zincblende SZn (#216), Mg in an interstitial position, in the lowest-lying minimum on its diffusion path / DFT (PBEsol) (remark: a rival form or path lies close; not checked against measurements) / relaxation volume of the defect with charge +2, electron chemical potential at the VBM: 25.9 Å³ / relaxation volume of the defect with charge +2, electron chemical potential at the CBM: 43.4 Å³
amorphous mixed oxide of indium, gallium and zinc in the atomic proportions 1:2:1, O atom (bonded to 2 Ga and 1 Zn; 2.60 Å from the defect) at interstitial H (charge -1; as H on metal; nearest metals Ga at 1.5 Å, Zn at 2.3 Å, Ga at 3.1 Å, Ga at 3.2 Å and Ga at 3.2 Å) / LAK on r2SCAN geometries (remark: such values missed their lab check; a learned potential made the glass; usually not the lowest form at this charge) / ¹⁷O quadrupolar coupling constant C_Q: 4.23 MHz
substitutional carbon defect (C_Si) near the SiO2-on-SiC interface (4H polytype, (1-100) plane), 4H-SiC, 1.3 Å in from interface 2, bonding 3 C + 1 O / TASK (remark: one site in one model; includes a wider rearrangement of the stack; its rebonding leaves an atom further out short of a bond; the same calculation in HSE06 missed its lab check) / effective electron correlation energy, U_eff, of the defect in charge state +1: 1.61 eV
short-circuited W(110)/Pca2_1-Hf0.5Zr0.5O2(001)/W(110) heterostructure, 8 cation planes thick, ordered alloy, bcc W strained to fit the film, abrupt single-domain model, polarization counted from cubic fluorite, with Ru in place of the metal of the electrode's first plane at its top interface, polarized away from the top interface, at the interface that the polarization points toward / r2SCAN+rVV10 (remark: not checked against measurements) / interface distance d from the film's terminal cations to the electrode's first atomic layer: 2.57 angstrom / interface-plane rumpling on the electrode side: 0.33 angstrom / σ_Bader (electrode half next to the interface): 0.05 e/nm² / average Bader charge of the film's outermost O atoms: -1.26 e / maximum height of the film's O atoms above its outermost cation plane: 0.92 angstrom
silicon-doped anatase TiO2 (I41/amd), 1.56% Ti-site substitution, 4.6×10²⁰ cm⁻³, periodic dopants in charge state q = 0, undoped lattice parameters from r2SCAN, w/o SOC / TASK on r2SCAN geometries (remark: not checked against measurements) / number of free carriers each dopant contributes to the host bands: 0.00
bare (0001)-oriented cobalt surface, ordered monolayer of the alcohol C10H5F17O (R-OH → RO* + ½ H2, R = 1H,1H,2H,2H-perfluorodecyl), Γ = 3.81 molecules nm⁻², 2/cell / rev-vdW-DF2 (remark: not checked against measurements) / reaction energy per molecule relative to the uncoated surface and gas-phase molecules (negative = favorable): -1.38 eV / ΔE_rxn per unit area (vs uncoated surface + gas, negative if exothermic): -5.3 eV/nm² / surface work function prior to functionalisation: 5.23 eV
α-cristobalite SiO2(101) surface with 4.9 single silanol groups/nm², reaction Si-O-H* + GaMe3 → Si-O-GaMe2* + CH4 (next cycle's ligand exchange; following O-H* + SiCl4 → O-SiCl3* + HCl and then O-SiCl3* + H2O → O-SiCl2(OH)* + HCl and then O-SiCl2(OH)* + H2O → O-SiCl(OH)2* + HCl and then O-SiCl(OH)2* + H2O → O-Si(OH)3* + HCl; the grafted Si is bonded to one O of the surface), calculated in a cell of 1.63 square nanometers / transition-state theory on rev-vdW-DF2//r2SCAN+rVV10 (remark: r2SCAN+rVV10 missed its lab check on barriers) / log10(k_f/s⁻¹) at 300 °C starting from the adsorbed pre-reaction complex: 7.7 / log10(k_f/s⁻¹) at 400 °C starting from the adsorbed pre-reaction complex: 8.5
free-standing (001) slab of polar orthorhombic (Pca21) Hf0.5Zr0.5O2 with 6 cation layers, polar axis c, Hf and Zr in alternating planes, 1×2 cell, with 2 OH⁻ on the positive face and 2 H⁺ on the negative face, doped with 2 Sc for Hf and 1 O vacancy per 53 Å² cell, dopants in the outermost cation layer at the negative face / PBEsol on r2SCAN+rVV10 geometries (remark: the same calculation in r2SCAN+rVV10 missed its lab check; includes a rearrangement of a face with the dopants in the middle) / energy of segregation from the centre of the film (negative if favourable): -0.399 eV per Sc
cyclo[C(CH2CH2)CHCHCHCH]* + O* → cyclo[C(CH2CH)CHCHCHCH]* + OH* on Ir(100) / harmonic transition-state theory on RPBE//rev-vdW-DF2 (remark: a lower minimum lies just before the saddle) / log10 of the forward rate coefficient in s⁻¹ per surface site at 200 °C, for unit coverages of the reactants: 5.7 / log10 of the forward rate coefficient in s⁻¹ per surface site at 300 °C, for unit coverages of the reactants: 6.9 / log10 of the forward rate coefficient in s⁻¹ per surface site at 400 °C, for unit coverages of the reactants: 7.7
Zr_Si near the interface of amorphous SiO2 capped with orthorhombic Hf0.5Zr0.5O2(100), distance to interface 1 = 1.1 Å, in a-SiO2, O coordination number 4 / HSE06 hybrid DFT (remark: one site in one model; a metastable level; this method missed its lab check) / E_t − E_V (+1/0, o-Hf0.5Zr0.5O2): 0.73 eV / (+1/0) transition level below the conduction band minimum of orthorhombic Hf0.5Zr0.5O2: 4.84 eV / (+1/0) charge transition level above the VBM of amorphous SiO2: 1.27 eV / (+1/0) charge transition level below the CBM of amorphous SiO2: 6.20 eV
Al2MgO4 spinel (#227), Au-on-Mg substitution / r2SCAN meta-GGA (remark: this charge state isn't settled) / closest gold–oxygen distance, charge state +1: 1.93 angstrom / off-centre displacement of the Au atom at charge +1: 0.45 angstrom
reaction AlCpI2* → AlI2* + (Cp)* on Al/Cu-terminated η2-CuAl(001) (axes b < c < a) / optB88-vdW//rev-vdW-DF2 (remark: this method puts whole depositions too far uphill; an adsorbate's ring lies on the surface, and has nearly left its metal) / ΔE of reaction with adsorbates at infinite separation: 0.23 eV